Computed values

| crystal | symmetry | system | theory | remark | result |
|---|---|---|---|---|---|
| 4H-SiC | P63mc | Fe on Si's site, 4H polytype, charge +1, spin 3/2, on the hexagonal site of Si, about C3v symmetry, nucleus: Si with 4 C at 1.87 to 1.89 Å, 3.13 Å from the atom with the most spin, mean of 3 alike | DD-PBE0 on HSE06 geometries | the ground state is unsure | net unpaired spin inside the atomic Voronoi polyhedron 0.022 electrons |
| ordered Ga0.125Al0.875N | No. 8 | yttrium substituting for aluminum, atomically ordered alloy, substitution at the 2a Wyckoff site, 4 neighbouring N atoms, average site–N distance 1.90 Å | r2SCAN with HSE06 band edges + a polaron self-interaction correction | less sure for a partly filled d or f shell; the host's gap may be too narrow | trap level Et − Ev (0/+1) 0.41 eV; trap depth Ec − Et (0/+1) 4.82 eV |
| ferroelectric orthorhombic HfO2 | - | chromium substituting for hafnium | r2SCAN with HSE06 band edges | less sure for a partly filled d or f shell; the host's gap may be too narrow; this method missed its lab check | trap level Et − Ev (-2/-1) 4.48 eV; trap depth Ec − Et (-2/-1) 1.61 eV |
| CoSi2 | No. 225 | cobalt self-interstitial | RPBE + transition-state theory with r2SCAN vibrations | the same calculation in r2SCAN missed its lab check on diffusion in compounds; the vibrations may not be converged with the k-points | log10(D_defect / cm² s⁻¹) at 300 °C -21.9 |
| (110)-oriented silicon with hydrogen surface termination outside the reaction site | - | loss peak (mostly the Si-H stretch of SiH bonded to three Si) in the infrared difference spectrum (after less before, reacting groups only, field normal to the surface, 20 cm-1 line width) of the step SiH2Cl2(g) → SiHCl2* + H* (at two bonded surface atoms (bare Si and bare Si)), 1.3 nm² supercell | r2SCAN+rVV10 | the product may have lower forms | vibrational frequency in the harmonic approximation 2141 1/cm |
| S-doped GaN (P63mc, 2.78% of N sites substituted, 1.2×10²¹ cm⁻³) | - | neutral dopants in a periodic supercell, undoped r2SCAN lattice parameters, without SOC | HSE06 on r2SCAN geometries | this method missed its lab check | calculated band-gap change ΔEg for jellium electron doping of the pure host to the same carrier concentration -0.132 eV; optical band gap widening (undoped host, same electron concentration, jellium background) 1.437 eV; electron effective mass from the plasma frequency (undoped host in jellium, same n) 0.436 m₀; bare free-carrier plasmon energy of the impurity-free host with the same number of added electrons in jellium 1.96 eV |
| wurtzite Al0.67Sc0.33N with 8.33% Ga on the cation sublattice | - | (0001) film, -2% biaxial strain, Al28Sc16Ga4N48 SQS cell, homogeneous polarization switching via the h-BN-like structure | r2SCAN+rVV10 | - | volume per cation at the transition state 20.57 Å^3; axial ratio c/a of the saddle-point configuration 1.449; calculated energy band gap (at the transition state) 2.0 eV |
| clean TiN (100) facet | - | bis(ethylbenzene)molybdenum adsorbed on a full inhibitor layer of aniline (bound by aniline → C6H6N* + ½ H2; 4.5 per nm²), less one molecule per cell,, 1.78 nm² surface unit cell | rev-vdW-DF2//r2SCAN+rVV10 | not checked against measurements; a structure isn't fully relaxed | non-dissociative adsorption energy (negative if bound) -0.75 eV |
| pseudomorphic W film on Pt(110) | - | - | rev-vdW-DF2 | the same calculation in r2SCAN+rVV10 missed its lab check on wetting | film growth energy per atom for ML 1 with unstrained bulk metal as the reference (negative sign = wetting) 0.36 eV; formation energy per atom of monolayer 2 relative to the unstrained bulk metal 0.48 eV; formation energy per atom of monolayer 3 relative to the unstrained bulk metal 0.29 eV; Δγ = (EML/sub − E_sub − N E_bulk)/A 0.53 J m-2; cohesive energy per atom of the first monolayer on the substrate, including film–substrate bonding, vs. free atoms (positive = bound) 8.37 eV; first-monolayer subsurface energy relative to the surface overlayer, per atom (negative if burial is favoured) -1.17 eV |
| C | Fd-3m | Hf on C's site | DD-RSH-CAM | - | highest stable defect charge state 1 e; minimum stable charge q_min -1 e |
| amorphous mixed oxide of indium, gallium and zinc in the atomic proportions 2:1:2 | - | In atom (bonded to 5 O; to 6 O without the defect; 3.15 Å from the defect) at interstitial H (charge -1; as a hydroxyl; nearest metals Zn at 2.4 Å, Zn at 2.4 Å, Zn at 2.6 Å, In at 2.9 Å and In at 3.0 Å) | r²SCAN | not checked against measurements; a learned potential made the glass; it may ionize in a larger cell; metals trap two of the electrons, and in HSE06 such forms are almost never as stable as charge +1; includes a lasting rearrangement of the glass; without the cell's charged background, about 0.2 eV higher per unit of positive charge; with the core hole its sign may differ | In 1s binding energy shift in the initial-state approximation, relative to the In mean in the pristine film 0.15 eV; initial-state In 1s core-level binding energy shift relative to the same atom in the defect-free structure 0.04 eV |
| zinc-blende Si0.5Ge0.5 | - | carbon in an interstitial position, an ordered alloy, charge 0, C2v symmetry | RPBE at r2SCAN's lattice | - | average distance between the defect C and its 2 neighbouring Si atoms in a supercell of 64 lattice sites sampled at a single k-point 1.792 Å |
| HCl on clean anatase TiO2(001) | - | coverage 0.78 per nm², reacted: split into Cl (on Ti) and H (on O), 1 Cl-H bond opened | HSE06-D3//r2SCAN+rVV10 | not checked against measurements; the real surface's reconstruction is left out; other products may be lower | energy of reactive adsorption from the gas phase, negative for exothermic adsorption -2.47 eV |
| RP-structured Ba3Zr2O7 | - | unstressed I4/mmm structure | r2SCAN+rVV10 | not checked against measurements; functionals give different space groups | average distance from Ba to its bonded neighbors 2.897 Å; shortest bond distance involving barium 2.626 Å; effective coordination number of Ba 9.7; largest deviation of Ba from its ideal lattice site 0.06 Å; average distance from Zr to its bonded neighbors 2.099 Å; shortest bond distance involving zirconium 2.093 Å |
| rock-salt TaC | No. 225 | r2SCAN-optimized geometry | r2SCAN + SOC + Boltzmann transport with a constant mean free path | the same calculation in r2SCAN missed its lab check | low-field ordinary Hall constant at 295 K (positive if hole-like) -0.966 ×10⁻¹⁰ m³/C |
| (111)-oriented SrTiO3/SrHfO3 perovskite superlattice | - | Pc phase at zero stress, repeating sequence of 2 and 2 cation layers | GGA-PBEsol | not checked against measurements | calculated energy band gap 2.6 eV |
| TaN(001)–amorphous HfO2–TaN(001) junction with O added at an areal density of 4.8 nm⁻² | - | O atom (bonded to 3 Hf at 2.09 to 2.15 Å; 4.3 Å into the amorphous HfO2 from the electrode's outer plane) in a stack | LAK ΔSCF on r2SCAN geometries | atoms' shifts narrowly missed their lab check; one small model of the interface; the stack has a lower, rebuilt form; the oxide's binding energies are probably too high | XPS binding energy of O 1s with respect to the Fermi level, calibrated to a single experimental line 530.80 eV |
| OH-terminated amorphous SiO2 (4.1 OH nm⁻²) | - | methoxo(methyl)bis(methylcyclopentadienyl)hafnium adsorbed on a full inhibitor layer of (dimethylamino)trimethylsilane (bound by SiMe3(NMe2) + H* → SiC3H9* + C2H7N; 2.8 per nm²), cell footprint 1.45 nm², gas pressure set to 10 Pa | transition-state theory on rev-vdW-DF2//r2SCAN+rVV10 | not checked against measurements; one patch of a glass that a learned potential made; the slab has a lower form; with estimated vibrations | log₁₀ of the equilibrium fractional surface coverage of the undissociated molecule at 250 °C, reactions excluded -9.8 |
| AlN(0001) with 3/4 ML NH2 and 1/4 ML NH3 on the top-layer Al atoms | - | tricarbonyl(2,3-dimethylbutadiene)ruthenium adsorbed, 1.00 nm² surface unit cell | ωB97M-V//r2SCAN+rVV10 | not checked against measurements; the polar slab has an unscreened field | non-dissociative adsorption energy (negative if bound) -0.71 eV |
| restructured, hydroxylated h-La2O3(0001) surface bearing OH, after uptake of 1.7 HF molecules per nm² | - | surface unit cell of 1.20 nm² | RPBE//r2SCAN+rVV10 | a rebuilt layer, which a real surface needn't reach | surface-modification-induced change in vacuum level relative to the electrostatic potential at the slab center 0.29 eV |
| β-Si3N4 | No. 176 | manganese substituting for silicon, charge state +1, S = 1, approximately Cs symmetry | HSE06 | - | net spin magnetization summed over all Mn sites 2.03 electrons; net spin magnetization summed over all N sites -0.09 electrons; net spin magnetization summed over all Si sites 0.06 electrons |
| amorphous mixed oxide of indium, gallium and zinc in the atomic proportions 1:1:4 | - | O atom (bonded to 1 Ga and 2 Zn; 2.79 Å from the defect) at interstitial H (charge -1; as H on metal; nearest metals In at 1.8 Å, Ga at 2.4 Å, Zn at 2.6 Å, Zn at 2.7 Å and Ga at 3.3 Å) | r²SCAN | not checked against measurements; a learned potential made the glass; usually not the lowest form at this charge; without the cell's charged background, about 0.2 eV higher per unit of positive charge; with the core hole its sign may differ | O 1s binding energy shift in the initial-state approximation, relative to the O mean in the pristine film -0.46 eV; initial-state O 1s core-level binding energy shift relative to the same atom in the defect-free structure -0.08 eV |
| InGaZnO4 quenched into the amorphous state at 3 K ps⁻¹ | - | Zn atom (bonded to 4 O; 3.29 Å from the defect) at an O vacancy holding two H (charge +2; as one H on metal and a hydroxyl; the missing O was bonded to 2 In, 1 Ga and 1 Zn; nearest metals Ga at 1.9 Å, Zn at 2.1 Å, In at 2.3 Å, In at 2.5 Å and Zn at 3.3 Å) | HSE06 on r2SCAN geometries | such values missed their lab check; a learned potential made the glass | ⁶⁷Zn quadrupole coupling constant (C_Q) 19.3 MHz |
| H2 adsorbed on Ru(0001) precovered with 1.3 (EtCp) per nm² | - | 1.59 nm² cell | rev-vdW-DF2 | an adsorbed state may be short-lived | net Bader charge of the adsorbate -0.08 e; Δφ on adsorption -0.07 eV; top harmonic vibrational frequency of the adsorbed species 2122 1/cm |